formula  space group  system  theory  remark  result
amorphous Ga-Zn-O with Ga:Zn = 5:1  -  O atom (bonded to 3 Ga; 1.56 Å from the defect) at interstitial H (charge +1; as a hydroxyl; nearest metals Ga at 2.4 Å, Zn at 2.5 Å, Zn at 2.5 Å, Ga at 2.6 Å and Ga at 2.8 Å)  DFT-r2SCAN  such values missed their lab check; a learned potential made the glass; the sign means little, as η is near 1  ¹⁷O quadrupolar coupling constant C_Q -3.79 MHz; electric field gradient asymmetry parameter 0.90
bare Ru(0001)  -  band of the rock of CH2 bonded to C and two Ru (mixed with the wag of CH2 bonded to C and two Ru; twist of CH2 bonded to C and two Ru; the highest in wavenumber of 3 such; one mode per cell) at the reacting site after the step Et* → CH2=CH2* + H* (earlier: Et is adsorbed alone), 1.0 nm² cell  DFT-PBEsol  not checked against measurements; the product may have lower forms  IR band intensity per simulation cell (electric field along the surface normal) 0.0 km/mol
bilayer of GaSe-type Ga2SSe (S-Ga-Ga-Se from the bottom) on GaSe-type Ga2SSe (Se-Ga-Ga-S from the bottom) sliding from AbbA BaaB to AbbA CbbC stacking  -  sites lettered from the bottom, anions in capitals  r2SCAN+rVV10  not checked against measurements  lattice constant a (taken from the isolated layer and kept fixed) 3.664 Å; magnitude of the electrostatic potential step across a lone GaSe-type Ga2SSe layer on this lattice 0.216 V; interlayer binding energy (in AbbA BaaB stacking) 15.07 meV/Å²
bare buckled-dimer Si(100), p(2×2) cell, following nitrogen adsorption to 3.4 × 10¹⁴ cm⁻²  -  1.18 nm² cell  HSE06//r2SCAN+rVV10  a rebuilt layer, which a real surface needn't reach; r2SCAN+rVV10 missed its lab check on level shifts  modification-induced vacuum level shift, measured against the potential deep inside the slab -0.16 eV
one Ar atom on free-standing graphene with a trivacancy  -  -  r2SCAN+rVV10  -  ZPE correction to the energy of the transition state for passing through, relative to the free gas 0.051 eV
amorphous multicomponent oxide with In, Ga and Zn cations in a mole ratio of 1:3:6  -  Zn atom (neighbours O at 1.92, 1.95, 2.15 and 2.37 Å; nearest metal In at 2.81 Å; 1.94 Å from the defect) at an O vacancy with one H 2.8 Å away (charge 0; as H on metal; the missing O was bonded to 2 In, 1 Ga and 1 Zn; the metals nearest to the vacant site are In at 1.2 Å, Zn at 1.9 Å, Ga at 2.5 Å, In at 3.2 Å and Zn at 3.4 Å)  HSE06 on r2SCAN geometries  a learned potential made the glass; it may ionize in a larger cell; this form is never the stable one in HSE06  spin-up minus spin-down s-electron count in the atomic PAW sphere 0.030 electrons; atomic p spin population (PAW sphere) 0.025 electrons; local d spin magnetization in the PAW sphere 0.012 electrons
clean (-111) face of m-HfO2  -  reaction SiH3(NSi2H6) → SiH3* + NSi2H6* (dissociative adsorption), 1.31 nm² cell  transition-state theory on r2SCAN+rVV10  this method missed its lab check on barriers; a higher saddle may lie on the way  decadic logarithm of the unimolecular rate constant (s⁻¹) for reaction of the adsorbed complex at 100 °C 10.2; decadic logarithm of the unimolecular rate constant (s⁻¹) for reaction of the adsorbed complex at 200 °C 10.9; decadic logarithm of the unimolecular rate constant (s⁻¹) for reaction of the adsorbed complex at 300 °C 11.4; decadic logarithm of the unimolecular rate constant (s⁻¹) for reaction of the adsorbed complex at 400 °C 11.7
hydrogenated amorphous carbon (a-C:H) with 36% H (modelled as C96H54)  -  reaction C=C + NH3 → C(NH2)-CH of one molecule with one C=C bond, at one 1.35 Å bond picked as typical, with the attacked C bonded to 3 C, and the double bond's other C to 1 H and 2 C at angles of 120° and 124° to the bond  r2SCAN on r2SCAN+rVV10 geometries  the same calculation in r2SCAN+rVV10 missed its lab check on reaction energies; the glass is a bond-switching model  E(product) − E(empty glass) − E(free molecule) 1.03 eV
O1 Zn1  -  Si–N defect pair (SiZn–NO), charge +1, Cs symmetry  HSE06 at r2SCAN's lattice  -  mean separation of the defect's silicon atom from 3 neighbouring oxygen atoms 1.685 Å; nitrogen–silicon bond distance in the defect center 1.686 Å
first intermediate in the aqueous cleavage of the Ga-O bond of Ga(OH)2(H2O)-OSi(OH)3 (a cluster model of a silicate of Ga) by HF  -  3 further explicit waters, etchant at 1 mol/L, a path on which the metal first binds the new group; at this point: with the bond whole and a new group other than water on the metal  B3LYP-D4/C-PCM  -  d(Ga–O) for the bond to the leaving group 1.821 Å; internuclear separation R(Ga–F) of the new bond 1.812 Å; entering group–reaction centre–leaving group bond angle 110 degrees
Al1 N1  -  substitutional As on the N site (AsN), net spin 2 μB at charge +2 and 1 μB at charge +1  HISS  the spin is unsure; such values missed their lab check  free-to-bound emission linewidth at 0 K (electron capture in charge state +2) 0.53 eV
monoclinic (P21/c) ZrO2 with Y on 12.5% of the cation sites, Si on 6.25% of the cation sites and compensating vacancies on 3.12% of the O sites  -  stress-free, one quasi-random Zr26Y4Si2O62 cell  DFT (LDA)  not checked against measurements; the monoclinic phase is strongly distorted  mean high-frequency relative permittivity 4.93
amorphous In-Ga-O with In:Ga = 1:1  -  In atom (bonded to 5 O; 3.62 Å from the defect) at interstitial H (charge +1; as a hydroxyl; nearest metals Ga at 2.4 Å, Ga at 2.5 Å, Ga at 2.5 Å, Ga at 2.6 Å and In at 3.2 Å)  DFT-r2SCAN  not checked against measurements; a learned potential made the glass; without the cell's charged background, about 0.2 eV higher per unit of positive charge; with the core hole its sign may differ  initial-state In 1s binding energy relative to the average for indium in the defect-free film -0.21 eV; In 1s binding energy shift without final-state effects, relative to the same atom in the absence of the defect -0.04 eV
free-standing brookite TiO2(111) slab with 4 cation layers  -  indexed on a 9.2 × 5.4 × 5.1 Å cell, with 4 H2O taken up on each face per 74 Å² cell  LDA on r2SCAN+rVV10 geometries  the same calculation in r2SCAN+rVV10 missed its lab check  specific surface energy (mean of both faces, relative to the crystal and free H2O at 0 K) -0.21 J m⁻²; total-energy change on adsorption per H2O added to the pristine slab (negative if stabilizing) -1.537 eV
amorphous SiO2 with 4.1 OH per nm²  -  band of the Si-O stretch of O bonded to Hf and Si (the lower in wavenumber of 2 such; one mode per cell) at the reacting site after the step (O)2Hf(NEtMe)2* + H2O → (O)2Hf(NEtMe)(OH)* + HNEtMe (earlier: Hf(NEtMe)4 binds at O-H and loses NEtMe as HNEtMe, then the grafted group loses NEtMe as HNEtMe to another O-H), 1.5 nm² cell  DFT-PBEsol  not checked against measurements; one small patch, and a learned potential made the glass; the product may have lower forms; rough, from few k-points  infrared intensity per cell, sum of the two in-plane polarizations 1200 km/mol
gaseous ZnH(vinyl)  -  name: hydrido(vinyl)zinc  binary-encounter-Bethe (BEB) theory on G0W0 levels//ωB97X-D3(BJ)  this method missed its lab check  peak electron-impact total ionization cross section (TICS) 8.64 Å²
orthorhombic Rh1 Si1  Pnma, #62  vacancy-mediated migration of Mn, on Rh's site, paired with a vacancy of Rh, axes b < a < c  RPBE on r2SCAN geometries  not checked against measurements; an upper bound; activation energies built on it missed their lab check  activation energy for migration in the [010] direction 2.60 eV; upper-bound migration barrier for diffusion in the (001) plane 2.79 eV; upper bound on the 3D migration barrier 3.18 eV; highest saddle-point energy for solute jumps, relative to the most stable solute–vacancy pair 2.05 eV
pristine (111) facet of Au  -  ordered monolayer of the amine C6H7N (R-NH2 → RNH2*, R = phenyl), 3.43 molecules per nm², 1 per cell  optB88-vdW on rev-vdW-DF2 geometries  this kind of calculation missed its lab check; such changes were mostly too negative; noisy by about 0.05 eV; without the herringbone reconstruction  work function change upon coating -1.53 eV
Si2N2O/Si(001)  -  Si atom (bonded to 2 O at 1.62 to 1.66 Å, 1 N at 1.73 Å and 1 Si at 2.59 Å; 1.3 Å from the defect's centre; 3.3 Å into the amorphous Si2N2O from the interface) at an O vacancy (charge 0; 2.8 Å into the amorphous Si2N2O from the interface) in a stack  HSE06 ΔSCF  atoms' shifts narrowly missed their lab check; one small model of the interface; the frozen core made Si's shifts 12% too large in test molecules  change in the same atom's Si 2p binding energy on introducing the defect -0.74 eV
amorphous In-Ga-O with In:Ga = 3:1  -  O atom (neighbours Ga at 1.90 Å (which has 5 O), In at 2.06 Å (5 O), In at 2.12 Å (6 O); 2.75 Å from the defect) at interstitial H (charge -1; as H on metal; nearest metals In at 1.8 Å, In at 2.0 Å, Ga at 2.9 Å, In at 3.1 Å and In at 3.3 Å)  LAK ΔSCF on r2SCAN geometries  not checked against measurements; a learned potential made the glass; usually not the lowest form at this charge; without the cell's charged background, about 0.2 eV higher per unit of positive charge  core-electron binding energy shift ΔCEBE of O 1s from the O mean in the defect-free film 0.07 eV
amorphous In-Zn-O with In:Zn = 2:1  -  In atom (bonded to 6 O at 2.08 to 2.42 Å), defect-free, quenched sample 5  DFT-r2SCAN  such values missed their lab check, which had only other elements; a learned potential made the glass  ¹¹⁵In NMR quadrupolar coupling parameter C_Q -157 MHz; electric field gradient asymmetry parameter 0.57
orthorhombic Mo1 N1  Pnma, #62  interstitial P diffusion, at rest P takes a site of N and pushes that atom out, at the highest saddle for diffusion within the (100) plane, P next to 1 N, host N displaced off the lattice sites  DFT-r2SCAN  rough, from a coarse k-mesh  trace of the relaxation volume tensor 18.3 Å³
bilayer of boron phosphide on WSSe (Se-W-S from the bottom) sliding from AbA Bc to AbA Ca stacking  -  sites lettered from the bottom, anions in capitals, strained to a common lattice  r2SCAN+rVV10  not checked against measurements  lattice parameter a 3.217 Å; biaxial mismatch strain in the WSSe (Se-W-S from the bottom) layer -0.62 %; magnitude of the electrostatic potential step across a lone WSSe layer on this lattice 0.722 V; biaxial strain of the boron phosphide layer 0.56 %; interlayer binding energy (in AbA Bc stacking) 19.93 meV/Å²
β-Si3N4  -  P–Hf defect pair (PSi–HfSi), charge 0, spin 1/2, about C1 symmetry, nucleus: Si with 4 N at 1.73 to 1.74 Å, 4.61 Å from the atom with the most spin  DFT-HSE06  this charge is never the stable one  spin density integrated over the atom's Voronoi cell 0.020 electrons; site-projected net spin of s character (PAW sphere) 0.007 electrons; PAW-sphere p spin population of the atom 0.010 electrons; d-projected spin magnetization within the atom's PAW sphere 0.002 electrons
gaseous GaMe3(C2H4)  -  name: (ethylene)trimethylgallium  G0W0@ωB97X-D3(BJ)//ωB97X-D3(BJ)  -  ionisation energy of occupied level 1, counted from the highest, degenerate levels grouped 9.4 eV
amorphous multicomponent oxide with In, Ga and Zn cations in a mole ratio of 1:4:1  -  Ga atom (bonded to 5 O at 1.88 to 2.03 Å), defect-free, quenched sample 8  DFT-r2SCAN  such values missed their lab check; a learned potential made the glass; the sign means little, as η is near 1  ⁷¹Ga quadrupolar coupling constant C_Q -19.7 MHz; electric field gradient asymmetry parameter 0.99
Si-terminated CoSi2(111) with P at the transition state for inward diffusion  -  2.0 P atoms/nm², between its most stable site on the surface and that up to 2.58 Å deep  rev-vdW-DF2  the saddle leads to a state with a displaced host atom  perpendicular height of phosphorus measured from the outermost atoms of the clean surface -1.96 Å; minimum P–Si interatomic distance 2.17 Å; minimum P–Co interatomic distance 2.20 Å; AIM atomic charge q_P -0.95 e
InGaZnO4 (amorphous)  -  O atom (bonded to 2 Ga and 2 Zn; 3.93 Å from the defect) at interstitial H (charge +1; as a hydroxyl; nearest metals In at 2.5 Å, Zn at 2.5 Å, Zn at 2.5 Å, Ga at 2.8 Å and Zn at 3.1 Å)  HSE06 on r2SCAN geometries  such values missed their lab check; a learned potential made the glass  ¹⁷O quadrupolar coupling constant C_Q 4.16 MHz
Rh at the Σ13 (510)[001] symmetric tilt grain boundary in bcc Mo  -  substituting for Mo 1.3 Å from the boundary plane, one solute atom per 0.76 nm²  DFT-r2SCAN  this method missed its lab check  segregation energy ΔE_seg from a bulk Mo substitutional site (negative if bound) -1.03 eV
an extra Ti atom in silicon-rich hydrogenated amorphous silicon nitride (SiN:H) with 13% H  -  Fermi level at mid-gap  HSE06 on r2SCAN geometries  not checked against measurements; the glass is a bond-switching model; no lower charge was tried  most stable charge state 0.00 e
tetragonal N3 Nb4  I4/mmm, #139  interstitial F diffusion, at rest F takes a site of N and pushes that atom out, in the slowest direction, nearly isotropic  RPBE + harmonic transition-state theory on rescaled r2SCAN geometries and vibrations  not checked against measurements; the lowest interstitial has a host atom off its site, which may take a high barrier to reach; most of the impurity would be trapped at vacancies, so a measured diffusivity would be lower  log₁₀[D(100 °C)/(m² s⁻¹)] -46.8; log₁₀[D(400 °C)/(m² s⁻¹)] -29.0; log₁₀[D(800 °C)/(m² s⁻¹)] -20.6; apparent activation energy of the diffusion coefficient at 400 °C 2.98 eV; log10 of the diffusion pre-exponential factor D0 (m²/s) at 400 °C -6.6
gas-phase reaction BI(CH3)2 + HI → BI2CH3 + CH4  -  -  ωB97M-V//ωB97X-D3(BJ)  -  enthalpy change from reactants to products at 298 K -44.9 kJ/mol; Gibbs free energy of reaction at 100 °C and 1 bar -42.0 kJ/mol; Gibbs free energy of reaction at 200 °C and 1 bar -41.1 kJ/mol; Gibbs free energy of reaction at 300 °C and 1 bar -40.0 kJ/mol; Gibbs free energy of reaction at 400 °C and 1 bar -38.7 kJ/mol